[r²SCAN molecular dynamics] disilicon dinitride oxide (Si2N2O), recoil event initiated on the oxygen sublattice, sinoite lattice with c < b < a, 2-fold Si-coordinated site, cell size 200 atoms, temperature 0 K, [-0.18 0.26 1] knock-on, 61° off the vector to a bonded neighbour, N atom 2.5 Å ahead with a lateral offset of 1.3 Å, one simulation with 18.8 eV transferred to the struck atom: time of maximum E_pot = 41.6 fs, PKA displacement at the potential energy maximum = 3.26 Å, closest approach between any two nitrogen atoms in the cell = 2.44 Å, closest approach between any nitrogen atom and any oxygen atom in the cell = 1.87 Å, closest approach between any nitrogen atom and any silicon atom in the cell = 1.52 Å, closest approach between any two oxygen atoms in the cell = 1.86 Å